Simulation summary

With r2SCAN+rVV10//rev-vdW-DF2, we obtain for the reaction SiO* → O* + Si* on Si-terminated tetragonal MoSi2(112) (remark: not checked against measurements; the surface itself rearranges) a Δ$_{r}$E for separately adsorbed species of 0.08 eV.
With r2SCAN+rVV10//rev-vdW-DF2, we obtain for the reaction Al(C2H5)(dmap)* → Al(C2H5)* + dmap* on Al/Ni-terminated NiAl(110) (dmap: 1-dimethylamino-2-propoxide) (remark: this method puts whole depositions too far uphill) a Δ$_{r}$E for separately adsorbed species of 0.83 eV.